First-principles data

DFT-HSE06 predicts that MgZn3Se4 in No. 121 has a calculated band gap of 2.7 eV.
DFT-r2SCAN gives La6Zr8F47 in C2 a calculated band gap of 0.0 eV.